DFT results

We ran r2SCAN+U on a random alloy of W0.5Rh0.5O2 in P42/mnm and found that its mean nearest neighbour distances (W–O) is 1.99 Å and its mean nearest neighbour distances (Rh–O) is 2.02 Å.
When the (010) surface of Sc3Se2S in Immm (ending in Sc3Se2S over Sc3Se2S) is calculated with r²SCAN, the surface energy is 0.50 J/m².
We ran r²SCAN on a (110) slab of orthorhombic GaGd₃O₆ in Cmc2₁, no. 36 (top layer O, then Gd, O and Ga) and found that its empty surface states below conduction bottom is 0.36 eV and its tensile surface stress averaged over directions is 0.1 N/m.
When a (010) slab of orthorhombic Cd₂MgSe₃ in Imm2, no. 44 (top layer CdSe, then MgSe) is calculated with r2SCAN+rVV10, the tensile surface stress averaged over directions is 0.1 N/m.
When a (100) slab of B20 chromium monosilicide (top layer Cr, then Si) is calculated with r²SCAN, the mean surface energy is 1.93 J/m² and the mean tensile surface stress averaged over directions is 0.2 N/m.
We ran PBE0 on a nearest-neighbor Y_Hf–Al_Si pair in tetragonal hafnium silicate in I4₁/amd, no. 141 (remark: the host may rearrange around Al_Si–Y_Hf(+1)) and found that its metastable transition level above valence band (+1/0) is 0.89 eV.
We ran HSE on monoclinic C₁₂H₈MnN₈ in P2₁, no. 4 and found that its calculated layer band gap is 3.24 eV.
When the (001) surface of ZnIn2SnSb4 in I-42m (ending in half a plane of Sb over ZnSn, from the bulk band edges) is calculated with r2SCAN+rVV10, the ionization energy is 4.80 eV.